First-principles data

With phonons at Γ and the response to a field (r2SCAN), we obtain for GaAgO2 (Pna21, No. 33) (temperature: 300, bands: hse06, carriers: holes, doping: 19) a static permittivity entered in the AMSET transport calculation of 10.4 and an effective polar phonon energy of 42 meV.
With phonons at Γ and the response to a field (r2SCAN), we obtain for AgMg2GaSe4 (I-42m) a static permittivity entered in the AMSET transport calculation of 8.0 and an effective polar phonon energy of 34 meV.
With phonons at Γ and the response to a field (r2SCAN+rVV10), we obtain for PbSbO2Cl (Cmcm, No. 63) a static permittivity entered in the AMSET transport calculation of 24.4 and an effective polar phonon energy of 36 meV.
With phonons at Γ and the response to a field (r2SCAN), we obtain for Cd2Ge2AsP3 (C2, No. 5) a static permittivity entered in the AMSET transport calculation of 14.0 and an effective polar phonon energy of 34 meV.
Calculations on zinc-blende GaP (F-43m) with phonons at Γ and the response to a field (r2SCAN) yield a static permittivity entered in the AMSET transport calculation of 11.4 and an effective polar phonon energy of 49 meV.
Calculations on Al2CaP2 (P63/mmc, No. 194) with phonons at Γ and the response to a field (r2SCAN+rVV10) yield a static permittivity entered in the AMSET transport calculation of 13.7 and an effective polar phonon energy of 45 meV.
With phonons at Γ and the response to a field (r2SCAN+rVV10), we obtain for InSb3Se6 (P21/m, No. 11) a static permittivity entered in the AMSET transport calculation of 35.1 and an effective polar phonon energy of 15 meV.
With phonons at Γ and the response to a field (r2SCAN+rVV10), we obtain for MgAg2GeTe4 (I-4, No. 82) a static permittivity entered in the AMSET transport calculation of 11.7 and an effective polar phonon energy of 21 meV.
With phonons at Γ and the response to a field (r2SCAN+rVV10), we obtain for Hg2GeSe4 (I-4, No. 82) a static permittivity entered in the AMSET transport calculation of 17.2 and an effective polar phonon energy of 15 meV.
With phonons at Γ and the response to a field (r2SCAN+rVV10), we obtain for InMgAgSe3 (Cm, No. 8) a static permittivity entered in the AMSET transport calculation of 9.1 and an effective polar phonon energy of 27 meV.
With phonons at Γ and the response to a field (r2SCAN+rVV10), we obtain for Bi2ScS4Cl (C2/m) a static permittivity entered in the AMSET transport calculation of 37.8 and an effective polar phonon energy of 27 meV.
Calculations on ZrCu2Se3 (C2/m, No. 12) (temperature: 600, carriers: electrons, doping: 19) with phonons at Γ and the response to a field (r2SCAN+rVV10) yield a static permittivity entered in the AMSET transport calculation of 15.8 and an effective polar phonon energy of 26 meV.
With phonons at Γ and the response to a field (r2SCAN), we obtain for Hf2N2S (Immm, No. 71) a static permittivity entered in the AMSET transport calculation of 25.9 and an effective polar phonon energy of 67 meV.
With phonons at Γ and the response to a field (r2SCAN), we obtain for BeAg2GeO4 (I-4, No. 82) a static permittivity entered in the AMSET transport calculation of 10.4 and an effective polar phonon energy of 46 meV.
With phonons at Γ and the response to a field (r2SCAN), we obtain for U2V2O11 (P21/c) a static permittivity entered in the AMSET transport calculation of 9.5 and an effective polar phonon energy of 57 meV.
Calculations on Bi2CaO4 (C2/m, No. 12) with phonons at Γ and the response to a field (r2SCAN+rVV10) yield a static permittivity entered in the AMSET transport calculation of 26.2 and an effective polar phonon energy of 49 meV.
With phonons at Γ and the response to a field (r2SCAN), we obtain for Ga2ZnGeN4 (I-42m, No. 121) a static permittivity entered in the AMSET transport calculation of 10.0 and an effective polar phonon energy of 88 meV.
With phonons at Γ and the response to a field (r2SCAN+rVV10), we obtain for InBiS3 (Pnma, No. 62) (temperature: 600, bands: hse06, carriers: holes, doping: 19) a static permittivity entered in the AMSET transport calculation of 28.1 and an effective polar phonon energy of 27 meV.
Calculations on PdCaP2O7 (Imma, No. 74) with phonons at Γ and the response to a field (r2SCAN) yield a static permittivity entered in the AMSET transport calculation of 9.8 and an effective polar phonon energy of 42 meV.
With phonons at Γ and the response to a field (r2SCAN), we obtain for ordered Ga0.875Al0.125As (F-43m, No. 216) a static permittivity entered in the AMSET transport calculation of 13.1 and an effective polar phonon energy of 36 meV.
With phonons at Γ and the response to a field (r2SCAN+rVV10), we obtain for HfH2S (R3m, No. 160) a static permittivity entered in the AMSET transport calculation of 35.3 and an effective polar phonon energy of 87 meV.
Calculations on Hg2MgTe3 (Cc, No. 9) with phonons at Γ and the response to a field (r2SCAN+rVV10) yield a static permittivity entered in the AMSET transport calculation of 15.4 and an effective polar phonon energy of 13 meV.
With phonons at Γ and the response to a field (r2SCAN), we obtain for AlGaCu2Se4 (I-4, No. 82) a static permittivity entered in the AMSET transport calculation of 10.2 and an effective polar phonon energy of 34 meV.
With phonons at Γ and the response to a field (r2SCAN), we obtain for MgAg2GeS4 (Pc, No. 7) (temperature: 600, bands: hse06, carriers: electrons, doping: 19) a static permittivity entered in the AMSET transport calculation of 8.0 and an effective polar phonon energy of 34 meV.
With phonons at Γ and the response to a field (r2SCAN), we obtain for Sn2Cd2SbP3 (C2, No. 5) a static permittivity entered in the AMSET transport calculation of 15.4 and an effective polar phonon energy of 33 meV.
With phonons at Γ and the response to a field (r2SCAN+rVV10), we obtain for NbI2Cl2 (Immm) (temperature: 900, bands: hse06, carriers: holes, doping: 19) a static permittivity entered in the AMSET transport calculation of 8.5 and an effective polar phonon energy of 24 meV.
Calculations on zinc-blende BePo (temperature: 600, bands: hse06, carriers: holes, doping: 19) with phonons at Γ and the response to a field (r2SCAN) yield a static permittivity entered in the AMSET transport calculation of 9.7 and an effective polar phonon energy of 57 meV.
Calculations on As2Se3 (Pnma, No. 62) with phonons at Γ and the response to a field (r2SCAN+rVV10) yield a static permittivity entered in the AMSET transport calculation of 89.5 and an effective polar phonon energy of 17 meV.
With phonons at Γ and the response to a field (r2SCAN), we obtain for SnLi2S3 (C2/c, No. 15) a static permittivity entered in the AMSET transport calculation of 21.1 and an effective polar phonon energy of 42 meV.
With phonons at Γ and the response to a field (r2SCAN), we obtain for BeCdSi2P4 (I-4) a static permittivity entered in the AMSET transport calculation of 11.2 and an effective polar phonon energy of 55 meV.
With phonons at Γ and the response to a field (r2SCAN+rVV10), we obtain for orthorhombic InS (temperature: 300, carriers: holes, doping: 19) a static permittivity entered in the AMSET transport calculation of 15.4 and an effective polar phonon energy of 33 meV.
With phonons at Γ and the response to a field (r2SCAN+rVV10), we obtain for AgK5I4 (I4/mmm, No. 139) (temperature: 300, carriers: holes, doping: 19) a static permittivity entered in the AMSET transport calculation of 5.3 and an effective polar phonon energy of 16 meV.